Calculated properties

PBEsol gives Cr4CN3 (space group Cmmm, no. 65) (remark: not the ground state) a cell volume per atom of 8.3 Å³ per atom.
PET-OMAD-S (machine-learned potential) predicts that K4Ag2AsP (space group Amm2) (1 + 1 superlattice) has a cell volume per atom of 28.1 Å³ per atom.
PBEsol gives WSeS (space group P-6m2) (2 + 2 superlattice) a hole effective mass (harmonic mean over directions) of 0.707 mₑ.
r2SCAN predicts that cadmium diarsenide (space group I4122, no. 98) has a cell volume per atom of 25.5 Å³ per atom.
SCAN gives ordered Ta0.5Nb0.5N (space group Imm2, no. 44) (1 + 1 superlattice) (remark: doubtful: it includes the strain energy of another functional's geometry) an enthalpy of formation of -1.29 eV/atom.
SevenNet-l3i5 (machine-learned potential) gives NaAgSe (space group P4/mmm, no. 123) (2 + 2 superlattice) a G_H of 9.58 GPa, a VRH-averaged elastic modulus E of 26.43 GPa, a Poisson's ratio (Hill) of 0.380, a longitudinal wave speed c_L in a polycrystal of 3.211 km/s, an aggregate shear-wave velocity V_S of 1.415 km/s and a Debye temperature Θ_D from the average sound velocity of 164.2 K.
LDA gives ZnTiCSe (space group Pmm2) an enthalpy of formation of -0.13 eV/atom.
r2SCAN gives MnP-type palladium monogermanide an average DOS within approximately ±0.4 eV of the Fermi level of 0.274 states/eV per atom.
r2SCAN gives titanium(III) nitride (space group P63/mmc, no. 194) an average DOS within approximately ±0.4 eV of the Fermi level of 0.367 states/eV per atom.
LDA predicts that MnFe3Ni3Co (space group Pmm2) (2 + 2 superlattice) has a magnetic moment per atom of 1.56 μB/atom.
PET-OMAD-S (machine-learned potential) predicts that Li2InAs (space group P4/mmm, no. 123) has an enthalpy of formation of -0.38 eV/atom.
PBEsol predicts that HfTiMo2CN3 (space group P3m1, no. 156) (2 + 2 superlattice) has a theoretical band gap of 0.00 eV.
r2SCAN gives Ge2STe (space group Pmc21) (remark: doubtful: it includes the strain energy of another functional's geometry) an enthalpy of formation of -0.08 eV/atom.
PET-OMAD-S (machine-learned potential) gives B2 muriate of potash (space group Pm-3m, no. 221) a G_H of 11.32 GPa, a VRH-averaged elastic modulus E of 28.86 GPa, an elastic tensor component C11 of 50.46 GPa, an elastic tensor component C12 of 6.71 GPa, an elastic tensor component C44 of 7.05 GPa and a Poisson's ratio (Hill) of 0.274. Measurements on KCl (NaCl structure, Fm-3m) find a Young's modulus of 24.25 GPa (polycrystal, 298 K, Voigt-Reuss-Hill average of single-crystal constants, from single-crystal elastic constants). Measurements on KCl (cubic, Fm-3m) find a shear modulus of 10 GPa (293 K, polycrystal average from single-crystal data). Measurements on KCl (rock salt, Fm-3m) find a Poisson's ratio of 0.278 (295 K, Hill average from single-crystal elastic constants, ultrasonic pulse).
PBEsol gives Pt3As (space group I4/mmm, no. 139) (remark: doubtful: it includes the strain energy of another functional's geometry) an enthalpy of formation of -0.03 eV/atom.
PET-OMAD-S+D3(BJ) (machine-learned potential) gives GaScAs2 (space group R3m, no. 160) an elastic tensor component C11 of 83.70 GPa, an elastic tensor component C12 of 46.17 GPa, an elastic tensor component C13 of 49.25 GPa, an elastic tensor component C33 of 125.7 GPa, an elastic tensor component C44 of -8.98 GPa and a max. Γ phonon freq. (computed cell) of 287.4 cm-1.